DFT results

[r²SCAN] CrTl (Fd-3m, No. 227): net moment = 0.00 μB per atom
[GGA-PBEsol] Sr2VSe4 (I4/mmm, No. 139): net moment = 0.15 μB per atom
[SCAN] Rb2CoF6 (Fm-3m, No. 225): net moment = 0.56 μB per atom
[HSE] TiZrVTe6 (Cm, No. 8): net moment = 0.20 μB per atom
[GGA-PBEsol] TiCu2Al (P4/mmm): net moment = 0.16 μB per atom
[GGA-PBEsol] Cs2CaMn2Te4 (C2/m, No. 12), (010) plane strained biaxially by +1.6%: net moment = 0.00 μB per atom
[LDA] IrNi5 (P-62m, No. 189), (0001) plane strained biaxially by -0.75%: net moment = 0.54 μB per atom
[B3PW91] CaFeOTe (P2_1/m, No. 11), (001) plane strained biaxially by -2%: net moment = 0.00 μB per atom